First-principles data

Sn2SF2 (I4/mmm, no. 139) by r²SCAN+rVV10 -> density 5.67 g/cm³, energy above competing phases 196 meV/atom, cohesive energy 3.83 eV/atom
RePt6Ge (Fm-3m) by r²SCAN -> density 19.50 g/cm³, cohesive energy 5.73 eV/atom, states at Fermi level 0.836 per eV per atom
YNi2Zn3 (P6/mmm, no. 191) by r²SCAN -> density 7.35 g/cm³, energy above competing phases -13 meV/atom, cohesive energy 3.38 eV/atom, states at Fermi level 0.69 per eV per atom
wurtzite MgS (P63mc) by r²SCAN+rVV10 -> density 2.08 g/cm³, energy above competing phases 49 meV/atom, cohesive energy 4.10 eV/atom; vs expt.: MgS (Fm-3m): cohesive energy 185 kcal/mol (298 K); MgS (cubic, Fm-3m): density 2.68 g/cm³ (theoretical density)
Cs5RbPtTe2 (Pm, no. 6) by r²SCAN+rVV10 -> density 4.86 g/cm³, energy above competing phases 27 meV/atom, cohesive energy 2.61 eV/atom
LaBiNiGeO6 (R3, no. 146) by r²SCAN+U -> density 8.08 g/cm³, energy above competing phases 46 meV/atom
Li5ScF8 (P4332) by r²SCAN -> density 2.67 g/cm³, energy above competing phases 22 meV/atom, cohesive energy 4.82 eV/atom
AgBiS2 (P-3m1, no. 164), spin-restricted by r²SCAN+rVV10 -> density 6.58 g/cm³, cohesive energy 3.25 eV/atom, states at Fermi level 0.163 per eV per atom; vs expt.: AgBiS2 (phase not stated): density 7.02 g/cm³ (300 K, X-ray density)
V2Cd2C (P-3m1, no. 164) by r²SCAN -> density 7.71 g/cm³, energy above competing phases 43 meV/atom, cohesive energy 4.10 eV/atom, states at Fermi level 0.53 per eV per atom
NaCa3Dy2Ru6Si6 (P4mm, no. 99) by r²SCAN -> density 5.71 g/cm³, energy above competing phases 17 meV/atom, states at Fermi level 0.41 per eV per atom
Na5Li(C2O4)3 (P-1, no. 2) by r²SCAN+rVV10 -> density 2.44 g/cm³, energy above competing phases 35 meV/atom, cohesive energy 5.34 eV/atom
Si5Se2S8 (Ibam, no. 72) by r²SCAN+rVV10 -> density 2.46 g/cm³, energy above competing phases 14 meV/atom, cohesive energy 4.28 eV/atom
TiS2 (P6_3/mmc, no. 194) by optB86b-vdW -> density 3.35 g/cm³, energy above competing phases 144 meV/atom, states at Fermi level 0.35 per eV per atom; vs expt.: TiS2 (P-3m1): density 3.28 g/cm³
Y16PtSi11 (P-4, no. 81) by r²SCAN -> density 4.71 g/cm³, energy above competing phases 32 meV/atom, cohesive energy 5.23 eV/atom, states at Fermi level 0.33 per eV per atom
Ti3Ge2N2 (P-3m1, no. 164) by r²SCAN -> density 5.96 g/cm³, energy above competing phases 96 meV/atom, cohesive energy 5.70 eV/atom, states at Fermi level 0.48 per eV per atom
C16H19 (P-1, no. 2) by r²SCAN+rVV10 -> density 1.22 g/cm³, energy above competing phases 29 meV/atom, cohesive energy 4.94 eV/atom
Li2CaMgAl2N4 (P21) by r²SCAN -> density 2.93 g/cm³, energy above competing phases 38 meV/atom, cohesive energy 4.47 eV/atom
TlV3O8 (P2/c) by r²SCAN+rVV10 -> density 4.41 g/cm³, energy above competing phases 69 meV/atom, cohesive energy 5.63 eV/atom
BaSr2As2S6 (Cc) by optB86b-vdW -> density 3.85 g/cm³, energy above competing phases 33 meV/atom
TaRe2C2 (P6_3/mmc, no. 194) by r²SCAN -> density 16.71 g/cm³, cohesive energy 7.83 eV/atom, states at Fermi level 0.319 per eV per atom
Mg3Mo7O24 (P2_1, no. 4) by r²SCAN+U -> density 3.21 g/cm³, energy above competing phases 56 meV/atom
In2W3O12 (P2_13, no. 198) by r²SCAN -> density 4.78 g/cm³, energy above competing phases 13 meV/atom, cohesive energy 5.86 eV/atom
Sc2(CN2)3 (R-3c, no. 167) by r²SCAN -> density 2.35 g/cm³, energy above competing phases -66 meV/atom, cohesive energy 6.29 eV/atom
CrTa6O16 (Pm, no. 6) by r²SCAN -> density 8.56 g/cm³, energy above competing phases 52 meV/atom, cohesive energy 7.15 eV/atom